{"formula": "intermetallic Sc3Pt4In", "sg": "Pmma, #51", "xc": "r²SCAN", "hyperbolic window width ΔE [eV]": 0.00, "chroma in the L*a*b* color space": 26, "lightness L*": 74, "a* (CIE 1976 L*a*b*)": 11, "CIE b*": 24, "smallest principal value of ħω_p [eV]": 5.01}
{"formula": "intermetallic Tb5Tl3", "sg": "I4/mcm, #140", "xc": "r²SCAN", "hyperbolic window width ΔE [eV]": 0.00, "chroma in the L*a*b* color space": 2, "lightness L*": 74, "a* (CIE 1976 L*a*b*)": -1, "CIE b*": 1, "smallest principal value of ħω_p [eV]": 1.36}
{"formula": "praseodymium aluminum silicide PrAlSi", "sg": "I4_1md, #109", "xc": "r²SCAN", "hyperbolic window width ΔE [eV]": 0.00, "chroma in the L*a*b* color space": 8, "lightness L*": 77, "a* (CIE 1976 L*a*b*)": -1, "CIE b*": 7, "solar absorptivity of a planar surface [%]": 46}
{"formula": "intermetallic TaW7", "sg": "P4/mmm, #123", "xc": "r²SCAN", "hyperbolic window width ΔE [eV]": 0.00, "chroma in the L*a*b* color space": 3, "lightness L*": 79, "a* (CIE 1976 L*a*b*)": 2, "CIE b*": 2, "smallest principal value of ħω_p [eV]": 6.31}
{"formula": "bismuth nickel oxide BiNiO3", "sg": "P2_1/c, #14", "xc": "r2SCAN+rVV10", "hyperbolic window width ΔE [eV]": 0.00, "chroma in the L*a*b* color space": 6, "lightness L*": 59, "a* (CIE 1976 L*a*b*)": 2, "CIE b*": 6, "solar absorptivity of a planar surface [%]": 64}
{"formula": "intermetallic Sc3IrZn2", "sg": "P-3m1, #164", "xc": "r²SCAN", "hyperbolic window width ΔE [eV]": 0.00, "chroma in the L*a*b* color space": 12, "lightness L*": 75, "a* (CIE 1976 L*a*b*)": 2, "CIE b*": 11, "smallest principal value of ħω_p [eV]": 2.92}
{"formula": "thallium niobium selenide TlNbSe2", "sg": "P-6m2, #187", "xc": "r²SCAN", "hyperbolic window width ΔE [eV]": 0.00, "chroma in the L*a*b* color space": 8, "lightness L*": 70.5, "a* (CIE 1976 L*a*b*)": -7, "CIE b*": 4, "smallest principal value of ħω_p [eV]": 1.55}
{"formula": "intermetallic Mg2Pd3In3", "sg": "P6_3/mcm, #193", "xc": "r²SCAN", "hyperbolic window width ΔE [eV]": 0.00, "chroma in the L*a*b* color space": 4, "lightness L*": 87, "a* (CIE 1976 L*a*b*)": 1, "CIE b*": 4, "smallest principal value of ħω_p [eV]": 4.62}